First-principles data

Calculations on a Hf dopant on a Si site neighboring an O-site vacancy in α-quartz O2Si (space group P3221) (total spin moment of 0 μB in the +2 charge state and 1 μB in the +1 charge state, with a metastable structure in the +2 charge state) with r2SCAN (remark: one charge is never the lowest (negative U); this method missed its lab check) yield a (2+/+) CTL above the VBM of 2.26 eV and a (2+/+) CTL below the CBM of 4.34 eV.
With r2SCAN, we obtain for a hydroxyl's H at interstitial H (charge -1; with two electrons trapped on metals) in amorphous ternary oxide containing gallium and zinc in a mole ratio of 1 to 2 (remark: such values missed their lab check, which had only other elements; a learned potential made the glass; some sites may ionize in a larger cell; some sites include a lasting rearrangement of the glass; most sites are probably less stable than at charge +1) an average absolute value of C_Q(²H) across 8 sites of 0.227 MHz, a magnitude of the ²H NQCC C_Q, lowest of 8 sites of 0.131 MHz, a largest absolute ²H quadrupole coupling constant C_Q among 8 sites of 0.295 MHz and a 1σ spread in the magnitude of C_Q(²H) across 8 sites of 0.065 MHz.
With ωB97M-V//ωB97X-D3(BJ), we obtain for the reactant complex of the gas-phase reaction CoCp(CO) + SiH(OSiH3)3 → CoH(Si(OSiH3)3)Cp(CO) (triplet; second reactant: a molecular model of a hydride; surface modeled: silica) (remark: not checked against measurements) a relative enthalpy at 298 K (vs. separated reactants) of -43.7 kJ/mol.
With B2GP-PLYP-D3(BJ)//ωB97X-D3(BJ), we obtain for the gas-phase dissociative electron attachment e⁻ + TiF2(NMe2) → TiF2⁻ + NMe2 (remark: not checked against measurements) a 0 K thermochemical limit for the reaction of 2.73 eV.
Calculations on a vanadium dopant on a Si site in β-N4Si3 (charge-state-specific ground-state geometry) with DD-r2SCAN (remark: not checked against measurements) yield a lowest principal value of the force dipole tensor at defect charge q = +1, Fermi level at the top of the valence band (positive when it dilates the crystal) of 4.5 eV, a median eigenvalue of Pij for q = +1 and EF = Ev (positive = lattice expansion) of 6.6 eV and a largest principal value of the elastic dipole tensor in charge state +1 with the Fermi level at the VBM (positive for lattice expansion) of 7.4 eV.
Calculations on gaseous TeI3 (name: tellurium triiodide) with binary-encounter-Bethe (BEB) theory on Hartree-Fock orbitals with an ωB97M-V threshold (remark: not checked against measurements) yield a maximum total electron-impact ionization cross section of 20.4 Å² and a peak position of the electron-impact ionization cross section of 53 eV.
With HSE06 on r2SCAN geometries, we obtain for an H atom (of a hydroxyl; nearest O at 0.971 and 2.37 Å; its O has Zn at 2.19 Å (which has 4 O), In at 2.20 Å (5 O), In at 2.28 Å (6 O)) at an O vacancy holding two H (charge +2; as one H on metal and a hydroxyl; the missing O was bonded to 1 In and 2 Ga; nearest metals Ga at 1.7 Å, In at 2.2 Å, Ga at 2.5 Å, Zn at 3.0 Å and Ga at 3.5 Å) in low-density a-InGaZnO4 model with ρ = 5.53 g·cm⁻³ (remark: such values missed their lab check, which had only other elements; a learned potential made the glass) a C_Q (e²qQ/h) of ²H of 0.289 MHz and an EFG asymmetry parameter η of 0.04.
With LDA, we obtain for cubic zinc-blende Al0.67Sc0.33N with Hf substituted on 12.5% of the cation sites and 4.17% of the cation sites left vacant for charge compensation (cell and ions relaxed to zero stress, single Al24Sc16Hf6N48 SQS cell) (remark: not checked against measurements) a ΔE relative to wurtzite of 203.6 meV per formula unit.
Calculations on the gas-phase dissociative electron attachment e⁻ + Ru(Me-amd)(CO)2 → Ru(CO)2 + Me-amd⁻ (Me-amd: N,N'-dimethylacetamidinato) with B2GP-PLYP-D3(BJ)//ωB97X-D3(BJ) (remark: not checked against measurements) yield a 0 K thermochemical limit for the reaction of 2.25 eV.
With r2SCAN-D4//ωB97X-D3(BJ), we obtain for gaseous RuCl2(OH) (name: dichloro(hydroxo)ruthenium) (remark: not checked against measurements; a ground state's spin is unsure) a vertical IE of 9.16 eV, an IE_ad of 8.85 eV, a vertical electron affinity of 2.25 eV and an adiabatic electron affinity (AEA) of 2.68 eV.
With r2SCAN with half a core hole, we obtain for an O atom (neighbours Ga at 1.84 Å (which has 4 O), In at 2.08 Å (5 O), In at 2.13 Å (5 O); 2.16 Å from the defect) at an O vacancy (charge +2; the missing O was bonded to 4 In; nearest metals In at 2.3 Å, In at 2.3 Å, In at 2.5 Å, In at 3.0 Å and In at 3.2 Å) in amorphous ternary oxide containing indium and gallium in a mole ratio of 3 to 1 (1 eV broadening, energies calibrated against the measured ZnO peak) (remark: such values missed their lab check; a learned potential made the glass; includes a lasting rearrangement of the glass) an O K-edge absorption onset at a cross section of 0.25 Mb of 531.78 eV, a normalized first moment of the O K-edge XAS spectrum over 528–548 eV of 538.48 eV, a location of the 1st of 2 maxima in the O K-edge absorption cross-section of 536.4 eV and an energy position of oxygen K-edge XANES peak 2 of 2 of 543.1 eV.
Calculations on the reaction Hf(NMe2)4 → C8H23HfN4* + H* (by C-H scission; Hf(NMe2)4 = tetrakis(dimethylamido)hafnium) at a full inhibitor layer of acetic acid (bound by AcOH → C2H3O* + O* + ½ H2; 3.9 per nm²), less one molecule per cell, on clean (110) surface of molybdenum (at a gas pressure of 10 Pa, in a 1.54 nm² simulation cell) with transition-state theory on rev-vdW-DF2//r2SCAN+rVV10 (remark: not checked against measurements; an unconfirmed saddle; with estimated vibrations) yield an Arrhenius activation energy Ea with the adsorbed state as initial state, T = 250 °C of 0.27 eV, a common logarithm of the forward reaction rate coefficient (per second, from the adsorbed state) at 250 °C of 10.5, a common logarithm of the rate coefficient for the reverse process (per second) at 250 °C of 1.6 and a log10 of the reaction probability at 250 °C of -0.1.
With CCSD(T)//PBE0-D3(BJ), we obtain for the gas-phase reaction [BeEt2]2 → 2 BeEt2 (remark: not checked against measurements) an enthalpy change of dissociation at 298 K of 100.7 kJ/mol.
Calculations on CH2C(O)CHC(CH2)O* → CH2C(O)CHC(CH)O* + H* on Rh(111) precovered with 6.0 CO/nm² (supercell area of 1.01 nm²) with optB88-vdW//rev-vdW-DF2 (remark: the same calculation in rev-vdW-DF2 missed its lab check on clean surfaces' barriers) yield an activation barrier relative to the adsorbed reactant of 1.25 eV, an activation energy of the reverse reaction from the separately adsorbed products of 0.61 eV and a transition-state energy relative to that on the clean surface, both referenced to the gas phase of 0.33 eV.
Calculations on CHCHCCH(ads) → CHCCH(ads) + CH(ads) on hexagonal MoSi2(10-11) (Si termination) with RPBE//rev-vdW-DF2 yield an activation barrier relative to the adsorbed reactant of 1.47 eV.
With RPBE-D3//r2SCAN+rVV10, we obtain for CH3 adsorbed on Si(100)-(2×1), with one OH and one H on each dimer, and every OH on the same side of the row (coverage 0.85 per nm², reacted: CH4 (with H from the surface, unbound)) (remark: not checked against measurements; other products may be lower) a reactive adsorption energy from the gas (negative if exothermic) of -1.49 eV.
Calculations on ring cleavage of surface-bound cyclo[CCHCHCHCH] to give the open-chain species CHCHCHCHC* on Ru(10-15) with r2SCAN+rVV10//rev-vdW-DF2 (remark: the same calculation in rev-vdW-DF2 missed its lab check) yield an activation barrier relative to the adsorbed reactant of 0.77 eV.
With rev-vdW-DF2, we obtain for Sc(acac)3 adsorbed on Al/Sc-terminated Al3Sc(111) precovered with 1.5 acac per nm² (2.03 nm² cell, acac: acetylacetonate) a largest Sc-O bond length inside the adsorbate of 2.25 Å and a largest C-O bond length inside the adsorbate of 1.48 Å.
With r2SCAN + T-matrix and Boltzmann transport, we obtain for a Co dopant on a C site in 3C-CSi (space group F-43m) (1E20 defects/cm3 of charge +1, Co shifted off its lattice site (interstitial-like, adjacent vacancy), phonon scattering by carriers not included) (remark: this method missed its lab check on dopants that give free carriers) a mean phonon-defect scattering rate τ⁻¹ at 2 THz from the mass perturbation VM alone of 0.20 ns⁻¹, a mean phonon-defect scattering rate τ⁻¹ at 3 THz from the mass perturbation VM alone of 1.3 ns⁻¹, a mean phonon-defect scattering rate τ⁻¹ at 4 THz from the mass perturbation VM alone of 5.5 ns⁻¹, a mean phonon-defect scattering rate τ⁻¹ at 6 THz from the mass perturbation VM alone of 77 ns⁻¹, a mean phonon-defect scattering rate τ⁻¹ at 8 THz from the mass perturbation VM alone of 130 ns⁻¹ and a mean phonon-defect scattering rate τ⁻¹ at 12 THz from the mass perturbation VM alone of 49 ns⁻¹.
With r2SCAN+rVV10, we obtain for MgCp2 adsorbed on hydroxylated bixbyite Y2O3(111), with 3.1 bridging OH per nm² (associative (non-dissociative) adsorption at 0.52 nm⁻²) (remark: not checked against measurements; partly dissociated, with a bond stretched by over 18%) an adsorption energy (negative if bound) of -1.84 eV.
Calculations on gaseous Si(NHMe)⁻ (triplet, anion of: (methylamido)silicon) with r2SCAN-D4//ωB97X-D3(BJ) (remark: a ground state's spin is unsure; the ion is at best metastable) yield a singlet–triplet electronic energy gap (ES − ET) of 0.06 eV.
Calculations on the reaction [C2H5O]* + HfCl4 → Cl* + [C2H5O]HfCl3 at a full inhibitor layer of ethanol (bound by EtOH + OH* → C2H5O* + H2O; 5.4 per nm²), less one molecule per cell, on amorphous Al2O3 with 7.2 OH/nm² (surface cell area 1.11 nm²) with optB88-vdW//r2SCAN+rVV10 (remark: not checked against measurements; one patch of a glass that a learned potential made; the slab has a lower form) yield an overall energy change of reaction from isolated reactants to isolated products of 0.32 eV.
Calculations on the removal of one surface atom as HfF4(g) on initially bare amorphous HfO2, after replacing 2.5 O per nm² by 2 F each (1.20 nm² cell) with RPBE//r2SCAN+rVV10 (remark: not checked against measurements; a rebuilt layer, which a real surface needn't reach; an upper bound; one patch of a glass that a learned potential made) yield an E_rem, lowest value among the sites found, any ligands sourced from the surface of 3.93 eV.
Calculations on diffusion of the Si vacancy in bulk MnP-type NiSi with RPBE (remark: not checked against measurements) yield an Em of 0.88 eV.
With LDA, we obtain for SrSnO3 with the perovskite structure ((111) film at 0% biaxial strain, space group Pnma, pseudocubic axes a ≤ b ≤ c) (remark: the same calculation in r2SCAN+rVV10 missed its lab check; r2SCAN+rVV10 missed a lab check of how strain shifts anatase's soft mode) a frequency of the a-polarised soft phonon of 147 cm-1, a frequency of the b-polarised soft phonon of 158 cm-1, a soft-mode frequency ωs in the c direction of 158 cm-1, a soft-mode fraction of the ionic dielectric constant along a of 0.30, a fraction of the b-axis ionic permittivity due to the soft mode of 0.11 and a soft-mode fraction of the ionic dielectric constant along c of 0.11.
Calculations on Pca2₁ ZrO2 with 12.5% Al on cation sites and 6.25% F on anion sites (at zero stress, single quasirandom Zr28Al4O60F4 supercell without domain walls, tensor axes: 1 long axis, 3 along P (P = 0 in fluorite)) with r2SCAN (remark: not checked against measurements; the polar phase is strongly distorted; a more distorted form of the stress-free polar phase is lower) yield a piezoelectric tensor component e33 of -2.09 C/m², a piezoelectric tensor component e31 of -2.13 C/m², a piezoelectric tensor component e32 of -1.25 C/m², a piezoelectric tensor component e15 of -0.46 C/m² and a piezoelectric tensor component e24 of 0.67 C/m².
With r2SCAN+rVV10//rev-vdW-DF2, we obtain for an adsorbate layer of NO on RuAl(100) with Al termination (supercell area of 1.07 nm²) (remark: not checked against measurements; the surface itself rearranges; at best metastable in rev-vdW-DF2; may be too high, as it was run without spin) a ΔE_ads per adsorbate (mean, 9.3 nm^-2, negative = exothermic) of -2.91 eV.
With rev-vdW-DF2//r2SCAN+rVV10, we obtain for the reaction B (second layer) + Ge (top layer) → B (top layer) + Ge (second layer) (direct exchange between the top two layers; the two bonded atoms swap places directly, with no adatom or vacancy to help) on clean Ge(001)-2×1 (2.56 nm² cell) (remark: not checked against measurements; a bare dimer is flat rather than buckled in some state) an Ea of 1.87 eV and a backward reaction barrier of 1.56 eV.
Calculations on the splitting of the silicon model compound SiH2(OH)-SiH2OH at the Si-Si bond by HF in water (associative pathway, 3 additional explicit waters, etchant concentration 1 mol/L) with PBE0-D3(BJ)/SMD//B3LYP-D4 (remark: this method missed its lab check) yield a maximum Gibbs energy rise from the reactants or any minimum to a later transition state at 25 °C of 74.8 kJ/mol and a log10 of the reaction rate per bond in 1/s from the Eyring equation at 25 °C with 1 M etchant of -0.3.
Calculations on the aqueous equilibrium [In(H3SiO4)(H2O)5]²⁺ ⇌ [In(H3SiO4)(OH)(H2O)4]⁺ + H⁺ (ligand, in any protonation state: silicate) with ωB97M-V/SMD//B3LYP-D4 with 12 explicit outer waters plus a DLPNO-CCSD(T) correction found without them (remark: the same calculation in ωB97M-V/SMD missed its lab check; the method's mean absolute error on like measurements is 1.9 log units) yield an acid dissociation exponent at 25 °C of 1.5.
With PBEsol on r2SCAN+rVV10 geometries, we obtain for a free-standing (011) slab of polar orthorhombic (Pca21) Hf0.5Zr0.5O2 with 8 cation layers (P along c, Hf and Zr ordered on alternate planes, 3 NH substituted for as many O per 37 Å² on each face) (remark: not checked against measurements; includes the effect of the field from its faces' net charge; it may have no barrier to the lower form; rough, as the bare film leaves this phase; only metastable) a ΔE_rxn of the bare slab with NH3, evolving H2O, per O exchanged for NH (negative if exothermic) of 1.209 eV.
Calculations on TiO2 in the rutile structure with Ge occupying 2 of the Ti sites in 8 formula units (one special quasirandom structure, stress-free, monoclinic Cm, axes of the ideal rutile cell ordered a ≤ b) with r2SCAN+rVV10 (remark: not checked against measurements; functionals disagree on whether it's polar; undoped rutile TiO2 comes out much too soft; includes local shifts around the defects) yield an average Ti polar off-centering along a of 0.000 Å, a mean Ti polar displacement ⟨ub⟩ of 0.000 Å, an average polar displacement of Ti along c of 0.000 Å and a formal-charge ionic polarization of 0.6 μC/cm².